Computed values

ZnTiN2 (space group Pna21)
functional: r2SCAN+rVV10
crystallographic density D$_x$: 4.94 g/cm3
energy above the convex hull of competing phases: -40 meV/atom
cohesive energy: 5.15 eV/atom

Cu$_2$ZnSiSe$_4$ (space group Pmn2$_1$)
functional: DFT (r2SCAN)
crystallographic density D$_x$: 5.27 g/cm3
energy above the convex hull of competing phases: 4 meV/atom
cohesive energy: 3.49 eV/atom
lab value: density 5.25 g/cm³

Zn$_3$IO$_5$F$_3$ (space group Cmmm)
functional: r2SCAN+rVV10
crystallographic density D$_x$: 5.71 g/cm3
energy above the convex hull of competing phases: 12 meV/atom
cohesive energy: 3.47 eV/atom

V$_8$MnAl (space group P4/m)
functional: DFT (r2SCAN)
crystallographic density D$_x$: 6.03 g/cm3
energy above the convex hull of competing phases: 67 meV/atom
cohesive energy: 4.51 eV/atom
density of states at the Fermi energy: 1.10 per eV per atom

La6W7O30 (space group R-3)
functional: r2SCAN+U
crystallographic density D$_x$: 7.63 g/cm3
energy above the convex hull of competing phases: 3 meV/atom

KSr15MgAl7Nb8O48 (space group R3m)
functional: DFT (r2SCAN)
crystallographic density D$_x$: 5.36 g/cm3
energy above the convex hull of competing phases: 25 meV/atom
cohesive energy: 6.22 eV/atom
density of states at the Fermi energy: 0.31 per eV per atom

SrAl2Si3S10 (space group P4/mcc)
functional: r2SCAN+rVV10
crystallographic density D$_x$: 2.29 g/cm3
energy above the convex hull of competing phases: 36 meV/atom
cohesive energy: 4.55 eV/atom

Mo$_3$HSF$_{23}$ (space group I4mm)
functional: optB86b-vdW
crystallographic density D$_x$: 2.54 g/cm3
energy above the convex hull of competing phases: 69 meV/atom

TaCoGe (space group F$\bar{4}$3m)
functional: DFT (r2SCAN)
crystallographic density D$_x$: 11.45 g/cm3
energy above the convex hull of competing phases: -206 meV/atom
cohesive energy: 5.96 eV/atom

Ni$_3$Cu$_2$Al$_5$ (space group P4/mmm)
functional: DFT (r2SCAN)
crystallographic density D$_x$: 5.98 g/cm3
energy above the convex hull of competing phases: 16 meV/atom
cohesive energy: 4.48 eV/atom
density of states at the Fermi energy: 0.25 per eV per atom

CoIn$_2$ (space group Fddd)
functional: DFT (r2SCAN)
crystallographic density D$_x$: 8.64 g/cm3
energy above the convex hull of competing phases: 55 meV/atom
cohesive energy: 3.13 eV/atom
density of states at the Fermi energy: 0.50 per eV per atom
lab value: density 8.68 g/cm³ (CuMg2 type)

TiWC$_2$ (space group R$\bar{3}$m)
functional: DFT (r2SCAN)
crystallographic density D$_x$: 10.48 g/cm3
energy above the convex hull of competing phases: 72 meV/atom
cohesive energy: 7.51 eV/atom
density of states at the Fermi energy: 0.16 per eV per atom

Pt3InSn5 (space group C2/m)
functional: DFT (r2SCAN)
crystallographic density D$_x$: 10.94 g/cm3
energy above the convex hull of competing phases: 33 meV/atom
cohesive energy: 4.43 eV/atom
density of states at the Fermi energy: 0.22 per eV per atom

NaTa$_{12}$Nb$_4$W$_5$TeSe (space group P4/nmm)
functional: DFT (r2SCAN)
crystallographic density D$_x$: 14.05 g/cm3
energy above the convex hull of competing phases: 48 meV/atom
cohesive energy: 7.13 eV/atom
density of states at the Fermi energy: 0.79 per eV per atom

LiAsTeO6 (space group P-31c)
functional: DFT (r2SCAN)
crystallographic density D$_x$: 5.05 g/cm3
energy above the convex hull of competing phases: -7 meV/atom
cohesive energy: 4.01 eV/atom

Cr$_8$Ni$_3$Zn (space group C2/m)
functional: DFT (r2SCAN)
crystallographic density D$_x$: 7.38 g/cm3
energy above the convex hull of competing phases: 71 meV/atom
cohesive energy: 3.58 eV/atom
density of states at the Fermi energy: 0.37 per eV per atom

Ni3InAs (space group P-6m2)
functional: DFT (r2SCAN)
crystallographic density D$_x$: 8.64 g/cm3
energy above the convex hull of competing phases: 63 meV/atom
density of states at the Fermi energy: 0.51 per eV per atom

CsNa$_3$In$_4$Te$_8$ (space group Pccm)
functional: r2SCAN+rVV10
crystallographic density D$_x$: 5.33 g/cm3
energy above the convex hull of competing phases: 8 meV/atom
cohesive energy: 2.94 eV/atom

La$_7$Nb$_{16}$N$_{32}$ (space group Pm)
functional: DFT (r2SCAN)
crystallographic density D$_x$: 6.91 g/cm3
energy above the convex hull of competing phases: 2 meV/atom
cohesive energy: 6.47 eV/atom
density of states at the Fermi energy: 0.14 per eV per atom

Cu$_2$Ti$_5$O$_{12}$ (space group P2$_1$/c)
functional: r2SCAN+U
crystallographic density D$_x$: 4.72 g/cm3
energy above the convex hull of competing phases: 49 meV/atom

Fe$_5$Pt$_4$Au (space group P4/mmm)
functional: DFT (r2SCAN)
crystallographic density D$_x$: 14.79 g/cm3
energy above the convex hull of competing phases: 28 meV/atom
cohesive energy: 5.20 eV/atom
density of states at the Fermi energy: 0.63 per eV per atom

BiZnInOF6 (space group P21/c)
functional: r2SCAN+rVV10
crystallographic density D$_x$: 6.58 g/cm3
energy above the convex hull of competing phases: 68 meV/atom
cohesive energy: 4.00 eV/atom

CuHg$_{32}$Be$_6$SbSe$_{40}$ (space group P2), spin-unpolarized
functional: r2SCAN+rVV10
crystallographic density D$_x$: 7.69 g/cm3
cohesive energy: 2.34 eV/atom

RbTaTeO6 (space group P-31c)
functional: DFT (r2SCAN)
crystallographic density D$_x$: 5.32 g/cm3
energy above the convex hull of competing phases: 89 meV/atom
cohesive energy: 5.17 eV/atom

Ga4TeSe3 (space group P3m1)
functional: vdW-DF-cx
crystallographic density D$_x$: 5.15 g/cm3
energy above the convex hull of competing phases: 23 meV/atom

Mg$_4$Ti$_{15}$ReN$_{20}$ (space group P2/m)
functional: DFT (r2SCAN)
crystallographic density D$_x$: 5.59 g/cm3
energy above the convex hull of competing phases: 34 meV/atom
cohesive energy: 6.19 eV/atom
density of states at the Fermi energy: 0.31 per eV per atom

CuMg$_{14}$AlO$_{16}$ (space group Pmmm)
functional: DFT (r2SCAN)
crystallographic density D$_x$: 3.84 g/cm3
energy above the convex hull of competing phases: 55 meV/atom
cohesive energy: 5.24 eV/atom

Co$_7$Zn$_4$Si (space group Immm)
functional: DFT (r2SCAN)
crystallographic density D$_x$: 8.54 g/cm3
energy above the convex hull of competing phases: 88 meV/atom
cohesive energy: 3.67 eV/atom
density of states at the Fermi energy: 0.49 per eV per atom

TiPtGa (space group P6$_3$/mmc)
functional: DFT (PBEsol)
crystallographic density D$_x$: 11.60 g/cm3
density of states at the Fermi energy: 0.56 per eV per atom

KZr$_3$O$_2$N$_2$ (space group R$\bar{3}$m)
functional: DFT (r2SCAN)
crystallographic density D$_x$: 5.89 g/cm3
cohesive energy: 6.47 eV/atom
density of states at the Fermi energy: 0.311 per eV per atom

ScVO$_3$ (space group Pnma)
functional: r2SCAN+U
crystallographic density D$_x$: 4.62 g/cm3
energy above the convex hull of competing phases: 35 meV/atom

NaAl$_3$ (space group Cmcm)
functional: DFT (r2SCAN)
crystallographic density D$_x$: 2.12 g/cm3
cohesive energy: 2.90 eV/atom
density of states at the Fermi energy: 0.322 per eV per atom